{"formula": "ordered Cs0.5Na0.5F", "sg": "R-3m", "case": "(11-20) slab, 7.6 Å thin film", "xc": "PBE", "VBM depth below vacuum [eV]": 5.63}
{"formula": "Pb3S3Se2Sn2", "sg": "C2/m", "xc": "HSE06", "remark": "doubtful: it includes the strain energy of another functional's geometry", "alloy formation enthalpy from the C2/m parent compounds Pb3Sn2S5 and Pb3Sn2Se5 [meV/atom]": 6.042}